Simulation summary

Compound, Case, Theory, Remark, Result
oxidative attack of HO₂⁻ on the Si–Si bond of the SiF₃–SiH(SiH₃)₂ cluster model of Si in water, "reactants plus 3 explicit H2O, etchant conc. 1 M, multistep oxidative route", ωB97M-V/SMD//B3LYP-D4, "this method missed its lab check; another path, with a much lower barrier, may be taken instead", "overall free-energy barrier ΔG‡ (25 °C, largest climb from the reactants or any earlier minimum) 43.9 kJ mol⁻¹; log10 k (Eyring, per bond, k in s⁻¹, 25 °C, 1 M etchant) 5.1"
Ge–O bond cleavage in Ge(OH)₃-OSiH₃ (a cluster model of SiGe oxide) by H₃PO₄ in aqueous solution, "associative pathway, second alternative to the lowest one located, 2 additional explicit waters, etchant concentration 1 mol/L", ωB97M-V/SMD//B3LYP-D4, this method missed its lab check, "overall free-energy barrier ΔG‡ (25 °C, largest climb from the reactants or any earlier minimum) 50.8 kJ mol⁻¹"
"cleavage by aqueous F⁻ of the Si-N bond of SiF₂-NH in the ring SiF₂NH(SiH₂NH)₃, a cluster model for silicon nitride", "3 additional explicit waters, etchant concentration 1 mol/L, associative mechanism, alternative to the lowest-energy path located", r2SCAN-D4/SMD//B3LYP-D4, this method missed its lab check; ωB97M-V's Si-N barriers are far below those from measured etch rates, "overall free-energy barrier ΔG‡ (25 °C, largest climb from the reactants or any earlier minimum) 63.7 kJ mol⁻¹"
the aqueous oxidation of the Si-H bond of SiH3-H by H2O2 with HF, "3 further explicit waters, etchant at 1 mol/L, its parts already together, one-step oxidation", ωB97M-V/SMD//B3LYP-D4, this method missed its lab check, "overall free-energy barrier ΔG‡ (25 °C, largest climb from the reactants or any earlier minimum) 139.8 kJ mol⁻¹; log10(k_Eyring/s⁻¹) per bond at 25 °C with 1 mol/L pre-associated etchant -11.7"
the aqueous cleavage of the Ge-Ge bond of Ge(GeH3)(OH)2-GeH3 (a cluster model of germanium) by water, "2 further explicit waters, in pure water, an alternative to the lowest path found, direct path with no adduct", ωB97M-V/C-PCM//B3LYP-D4, this method missed its lab check; ωB97M-V's barriers for Ge and SiGe are far above those from measured etch rates, "overall free-energy barrier ΔG‡ (25 °C, largest climb from the reactants or any earlier minimum) 148.7 kJ mol⁻¹"
wet-etch cleavage of the Si-O bond of Si(CH₂CH₂CF₃)(OH)₂-OSiH₃ by OH⁻ in water (cluster stand-in for a low-k film or silane monolayer), "1 M etchant, 3 more waters treated explicitly, associative channel", LC-ωPBE-D3(BJ)/SMD//B3LYP-D4, this method missed its lab check, "overall free-energy barrier ΔG‡ (25 °C, largest climb from the reactants or any earlier minimum) 53.7 kJ mol⁻¹; log10 k (Eyring, per bond, k in s⁻¹, 25 °C, 1 M etchant) 3.4"
Sn-O bond breaking by H2O in the water-solvated Sn(OH)₃-OSn(OH)₃ cluster model of SnO₂, "hydrolysis in pure water, 6 additional explicit water molecules", ωB97M-V/SMD//B3LYP-D4, "this method missed its lab check; a structure keeps a stray imaginary mode; the metal has fewer neighbors than in many solids, so may react far more easily than its film; the metal may hold too few waters; ωB97M-V's barriers on metals are below measured ones; forms with a further bridge, which can be much lower, were left out", "overall free-energy barrier ΔG‡ (25 °C, largest climb from the reactants or any earlier minimum) 56.9 kJ mol⁻¹; log10 k (Eyring, per bond, k in s⁻¹, 25 °C, pure water) 2.8"
OH⁻ attack on SiH(OH)₂-H in water leading to Si–H cleavage, "1 M etchant, 3 more waters treated explicitly, associative channel", ωB97M-V/SMD//B3LYP-D4, this method missed its lab check, "overall free-energy barrier ΔG‡ (25 °C, largest climb from the reactants or any earlier minimum) 45.8 kJ mol⁻¹; log10 k (Eyring, per bond, k in s⁻¹, 25 °C, 1 M etchant) 4.8; Eyring log(k2/M⁻¹ s⁻¹) per bond at 25 °C and infinite dilution 5.9"
Hf–O bond cleavage in the hafnium silicate cluster model HfF₃–OSi(OH)₃ by aqueous H₂O₂ with the reagent's O–O bond left intact, "microsolvated by 3 extra waters, 1 mol/L etchant, metal binds the entering ligand first", PBE0-D3(BJ)/SMD//B3LYP-D4, "this method missed its lab check; B3LYP-D4 and ωB97M-V disagree, so the saddle may be misplaced; the metal has fewer neighbors than in many solids, so may react far more easily than its film; the metal may hold too few waters; ωB97M-V's barriers on metals are below measured ones; forms with a further bridge, which can be much lower, were left out", "overall free-energy barrier ΔG‡ (25 °C, largest climb from the reactants or any earlier minimum) 46.9 kJ mol⁻¹; log10 k (Eyring, per bond, k in s⁻¹, 25 °C, 1 M etchant) 4.6"
"aqueous NH₃-assisted H₂O₂ oxidation of the Si-H bond of SiH₂(GeH₃)-H, a cluster model for SiGe", "3 additional explicit water molecules, 1 M preassociated etchant, stepwise oxidation", PBE0-D3(BJ)/SMD//B3LYP-D4, this method missed its lab check, "overall free-energy barrier ΔG‡ (25 °C, largest climb from the reactants or any earlier minimum) 95.7 kJ mol⁻¹; log10(k_Eyring/s⁻¹) per bond at 25 °C with 1 mol/L pre-associated etchant -4.0"
H2O attack on the Si–Si bond of the silicon model cluster Si(OH)₃–Si(OH)₃ in aqueous solution, "associative reaction in pure water with 3 more waters included explicitly, alternative to the lowest route found", ωB97M-V/SMD//B3LYP-D4, this method missed its lab check, "overall free-energy barrier ΔG‡ (25 °C, largest climb from the reactants or any earlier minimum) 116.2 kJ mol⁻¹"
Si–O bond-breaking reaction of the HF₂⁻ anion with the silylated oxide or low-κ film model cluster Si(CH₂CH₂CF₃)(CH₃)₂-OSiH₃ in water, "3 additional explicit water molecules, 1 M etchant, direct pathway without an adduct, not the lowest path found", LC-ωPBE-D3(BJ)/SMD//B3LYP-D4, this method missed its lab check, "overall free-energy barrier ΔG‡ (25 °C, largest climb from the reactants or any earlier minimum) 99.2 kJ mol⁻¹"